Calculated properties

1. NiLi$_2$H$_5$ (Imm2): DFT (PBEsol) calculated band gap 0.0 eV
2. Ba2InTaO6 (Fm-3m): r2SCAN+rVV10 volume 14 Å³ per atom
3. SnCs$_2$Se$_3$ (C2/m): r2SCAN, of the electrons alone birefringence 0.150, refractive index 2.003
4. MoLiO$_3$ (Im$\bar{3}$): DFT (r2SCAN) volume 10 Å³ per atom
5. ZrTl$_4$S$_4$ (P$\bar{1}$): r2SCAN+rVV10 net moment 0.0 μB per atom
6. AlBa$_4$Si$_3$ (C2/m): DFT (r2SCAN) energy of formation -0.5 eV per atom
7. AlScO$_3$ (P6$_3$/mmc): DFT (r2SCAN) density 3.85 g/cm³, energy above competing phases 23 meV/atom, cohesive energy 6.79 eV/atom [lab value: AlScO3 (perovskite, Pnma): density 4.28 g/cm³]
8. MnGe$_3$Te$_4$ (R3m): hybrid DFT (HSE06) calculated band gap 0.8 eV
9. Mn$_2$YPN (Cmcm): DFT (r2SCAN) spin polarisation of the current, negative for the minority spin 0.0 %, lowest plasma frequency of any direction 1.37 eV, highest plasma frequency of any direction 2.55 eV, resistivity times mean free path 26.5 10⁻¹⁶ Ω m², resistivity times mean free path, along the best axis 20.1 10⁻¹⁶ Ω m², resistivity times mean free path, along the worst axis 70.8 10⁻¹⁶ Ω m²
10. Al$_2$NiLi (Fm$\bar{3}$m): DFT (r2SCAN) resistivity at 300 K 5 μΩ cm
11. Bi$_2$TlNa (P4/mmm): r2SCAN+rVV10 energy of formation -0.2 eV per atom
12. Ba$_3$Ti$_3$O$_{12}$B$_2$ (P$\bar{6}$2m): DFT (r2SCAN) electronic permittivity 4.59, lowest optical vibration at Γ -158 cm⁻¹, highest vibration at Γ, with the longitudinal shift 1375 cm⁻¹